Within HSE03, PbCdTe2 (#160) is found to have a theoretical band gap Eg of 1.32 eV.

Within EV93, LuGaH4F2 (I4/mmm) is found to have a theoretical band gap Eg of 2.76 eV.